DFT results

1. aqueous-phase Si-Si bond-breaking reaction of OH⁻ with the SiF-Si dimer of a nine-atom Si(100) cage saturated with hydrogen (a cluster model of silicon), 3 further explicit waters, etchant at 1 mol/L, associative path: LC-ωPBE-D3(BJ)/SMD//B3LYP-D4 (remark: this method missed its lab check) Gibbs free energy of association of the separated reactants into the reactant complex at 25 °C 35.0 kJ/mol, free energy of TS1 (Si–O formation with H transfer) relative to the isolated reactants at 25 °C 42.5 kJ/mol, free-energy difference at 25 °C (first intermediate, an adduct, minus separated reactants) -20.2 kJ/mol, Gibbs energy change from the separated reactants to transition state 2 (Si–Si bond scission) at 25 °C -0.1 kJ/mol, G(INT2) − G(separated reactants) at 25 °C (bond broken, new group on the center) -7.0 kJ/mol, Gibbs energy ΔG of transition state 3 (hydrogen transfer step) with respect to infinitely separated reactants at 25 °C -4.3 kJ/mol
2. non-crystalline In-Zn oxide of metal composition In:Zn = 1:3, O atom (bonded to 1 In and 3 Zn; 2.86 Å from the defect) at interstitial H (charge -1; as H on metal; nearest metals Zn at 1.6 Å, Zn at 1.7 Å, In at 2.7 Å, Zn at 2.7 Å and In at 2.8 Å): r2SCAN (remark: such values missed their lab check; a learned potential made the glass; usually not the lowest form at this charge) ¹⁷O QCC (C_Q) 1.46 MHz, EFG asymmetry parameter η 0.21
3. SiH2(NHtBu)2 adsorbed on bare α-quartz SiO2(0001), closed by siloxane bridges, coverage 0.70 per nm², intact: r²SCAN+rVV10 Bader net charge on the adsorbed molecule or its fragments 0.02 e, adsorption-induced vacuum level shift -0.02 eV
4. gas-phase dissociative electron attachment e⁻ + SiMe2(NEt2) → SiMe2 + NEt2⁻: ωB97M-V//ωB97X-D3(BJ) (remark: not checked against measurements) minimum energy thermochemically required for the reaction at 0 K 2.07 eV
5. polar orthorhombic (Pca21) ZrO2 with Ca on 3.12% of the cation sites and compensating vacancies on 1.56% of the O sites, (001) film at -1% biaxial strain, one quasi-random Zr31CaO63 cell, single domain, axis 1 the long one and 3 along the polarization as counted from fluorite: r2SCAN (remark: not checked against measurements) stiffness matrix element C44 83 GPa, stiffness matrix element C55 82 GPa, stiffness matrix element C66 119 GPa
6. monoclinic HfO2 [P21/c], Pd_{Hf} defect, net spin 1 μB at charge -3 and 0 μB at charge -4: HSE06 (remark: it has rearranged away from the named sites; a lower electronic state was found; the host also self-traps holes; such energies were too low in their lab check) E_em for hole capture at q = -4 (vertical, if radiative) 2.89 eV
7. hexagonal La2O3 [P-3m1], Ti_{La} defect: HSE06 closest titanium–oxygen distance, charge state -2 1.94 angstrom, off-centre displacement of the Ti atom at charge -2 0.92 angstrom, closest titanium–oxygen distance, charge state -4 1.98 angstrom, off-centre displacement of the Ti atom at charge -4 0.45 angstrom, closest titanium–oxygen distance, charge state -5 1.97 angstrom, off-centre displacement of the Ti atom at charge -5 0.48 angstrom
8. amorphous InGaZnO4, In atom (bonded to 4 O; to 5 O without the defect; 3.29 Å from the defect) at interstitial H (charge -1; as H on metal; nearest metals Zn at 1.6 Å, Zn at 1.7 Å, In at 3.2 Å, In at 3.2 Å and Ga at 3.3 Å): LAK on r²SCAN geometries (remark: such values missed their lab check, which had only other elements; a learned potential made the glass; usually not the lowest form at this charge) quadrupole coupling constant C_Q of ¹¹⁵In 113 MHz